We ran r2SCAN meta-GGA on O8 Os1 Re3 in Immm (remark: the magnetic order is undecided) and found that its net moment is 0.00 μB per atom. When Bi2 Ni4 S1 in P21 is calculated with r2SCAN+rVV10, the net moment is 0.00 μB per atom. We ran r2SCAN meta-GGA on Al1 Ga1 Hf2 Mn6 Nb2 in P3m1 and found that its net moment is 0.01 μB per atom. We ran r2SCAN+rVV10 on Bi2 Mg8 Te5 in P3m1 and found that its net moment is 0.00 μB per atom. When Ni1 O6 Sn1 Zr1 in P6322 is calculated with r2SCAN+U+rVV10, the net moment is 0.00 μB per atom. When SrCr2O4 in Pmmn is calculated with r2SCAN meta-GGA, the net moment is 0.00 μB per atom. When Cr3 Cu2 Li3 Mg2 O10 in C2/m is calculated with r2SCAN+U, the net moment is 0.00 μB per atom. When Co1 Li2 Sn5 in I-42d is calculated with r2SCAN meta-GGA, the net moment is 0.00 μB per atom. When Al1 La1 S5 Si1 in P212121 is calculated with r2SCAN+rVV10, the net moment is 0.00 μB per atom. When Ge1 Pt1 Y1 in Pmmn is calculated with r2SCAN meta-GGA, the net moment is 0.00 μB per atom. We ran r2SCAN+rVV10 on Fe1 Te2 Tl1 in C2/c and found that its net moment is 0.00 μB per atom. When tetragonal chalcocite (Cu2S) is calculated with r2SCAN+rVV10, the net moment is 0.00 μB per atom.